DFT results

With transition-state theory on HSE06-D3(BJ)//r2SCAN+rVV10, we obtain for the reaction [C6H6N]* + GaMe3 → Me* + [C6H6N]GaMe2 (GaMe3 = trimethylgallium) at a full inhibitor layer of aniline (bound by aniline + OH* → C6H6N* + H2O; 4.2 per nm²), less one molecule per cell, on amorphous HfO2 with 6.7 OH per nm² (1.19 nm² cell, gas at 10 Pa) (remark: not checked against measurements; from a constrained structure, not a true saddle; one patch of a glass that a learned potential made; the products lie above the transition state; with estimated vibrations) a log10 of the net turnover frequency in s⁻¹ at 150 °C, neglecting competing reactions of -10.6, a log10 of the net turnover frequency in s⁻¹ at 250 °C, neglecting competing reactions of -9.2 and a log10 of the net turnover frequency in s⁻¹ at 350 °C, neglecting competing reactions of -8.3.